Computed values

[ωB97M-V/SMD//B3LYP-D4 with no outer waters] water-solvated [Sc(C₄H₃O₆)(H₂O)₄] complex, distorted capped trigonal prismatic, singlet, ligand bound by 1 alcohol O and 2 carboxyl O, protonated at alcohol O; ligand, in any protonation state: L-tartrate: intrinsic atomic orbital charge on Sc = 1.38 e, intrinsic atomic orbital charge on the L-tartrate ligand = -2.04 e, mean intrinsic atomic orbital charge per water ligand = 0.17 e, intrinsic atomic orbital charge on the most positive H = 0.437 e